DFT results

PET-OMat-S (machine-learned potential) gives Zn2Mg3O5 (space group Immm) a V/N of 9.9 Å^3/atom.